baddeleyite-type HfO$_2$, Sn-N pair (SnHf–NO), charge -1, on the O site with 4 Hf at 2.14 to 2.25 Å, atom: Hf with 6 O at 2.06 to 2.26 Å and 1 N at 2.19 Å, 2.2 Å from the defect by PBEsol ΔSCF on r2SCAN geometries (remark: such values missed their lab check, which had only other elements; the frozen core may make Hf's shifts 10 to 20% too large) => Hf 4f core-electron binding energy shift (ΔCEBE) relative to the pristine lattice -0.60 eV
a-HfO$_2$-coated a-SiO$_2$ (model structure 2), Hf atom (bonded to 7 O at 2.08 to 2.42 Å; 6.0 Å into the amorphous HfO2 from the interface) in a stack by PBEsol ΔSCF on HSE06 geometries (remark: atoms' shifts narrowly missed their lab check; one small model of the interface; the frozen core made Hf's shifts 21% too large in test molecules) => ΔE$_B$(Hf 4f) referenced to the average line position inside the a-HfO$_2$ layer -0.07 eV, initial-state Hf 4f CLS (vs. a-HfO$_2$ interior average) -0.05 eV, screening contribution to the Hf 4f binding energy shift relative to the average in the amorphous HfO$_2$ interior -0.02 eV
TiN(001)/a-HfO$_2$/TiN(001) (+5.2 O/nm²), Hf atom (bonded to 7 O at 2.06 to 2.34 Å and 1 N at 2.75 Å; bonded to the added N; 3.4 Å into the amorphous HfO2 from the electrode's outer plane) at N on O's site (2.1 Å into the amorphous HfO2 from the electrode's outer plane) in a stack by LAK ΔSCF on r2SCAN geometries (remark: atoms' shifts narrowly missed their lab check; one small model of the interface; the stack has a lower, rebuilt form; the shift's zero is unsure by a few tenths of an eV; the frozen core made Hf's shifts 21% too large in test molecules) => Hf 4f BE shift (reference: mean peak position in defect-free amorphous HfO$_2$, 3–5.5 Å from the metal) 0.54 eV